Computed values

Crystal  Space group  System  Method  Remark  Result
MoAg  R-3m  -  PBE  doubtful  Fermi-surface average of v$_F$ 6.074 10⁵ m/s
ordered Sn$_{0.2}$Si$_{0.8}$C  I-4m2  -  PET-OMat-S (machine-learned potential)  -  formation enthalpy 0.01 eV/atom
Ti$_6$CN$_5$  P2/m  -  PBEsol  -  d$_{min}$(Ti–first shell) 2.098 Å; maximum distance from Ti to its first-shell neighbors 2.126 Å
Pb2HfTiO6  I4mm  -  rev-vdW-DF2  -  mean atomic volume 13.4 A^3/atom
Ga$_6$AlP$_3$As$_4$  R3m  -  PBEsol  -  m$_e$* 0.15 m_0
In$_2$GaAlP$_4$  R3m  at 3 GPa  LDA  -  mean atomic volume 21.5 A^3/atom
K$_4$GaTaCl$_{12}$  R-3m  -  PET-MAD-S 1.6 (machine-learned potential)  -  frequency of the lowest Γ-point optical mode (negative values denote imaginary frequencies) -45.84 cm⁻¹
CrFeB$_4$  P-6m2  -  LDA  -  theoretical electronic band gap 0.00 eV
PbHgSSe  R3m  -  LDA  -  density ρ 7.124 g/cc; mean nearest-neighbour distance 2.644 Å; a-axis length 4.176 Å; lattice parameter c 24.02 Å; average of the 4 shortest interatomic distances from the Pb site 2.900 Å
Na$_2$OsBr$_6$  Fm-3m  -  LDA  doubtful  formation enthalpy -0.96 eV/atom
ordered InSb$_{0.25}$P$_{0.75}$  P-43m  +1.6% biaxial strain in the (001) plane  PET-OMat-S (machine-learned potential)  -  energy difference ΔE with respect to the unstrained lattice 3.268 meV per atom; average in-plane stress (tensile positive) 1.110 GPa
ordered Hf$_{0.375}$Ti$_{0.625}$Si  Pmm2  -  SevenNet-0 (machine-learned potential)  doubtful: it relaxed to a cell whose proportions differ from the given one's by over 8%  formation enthalpy -0.60 eV/atom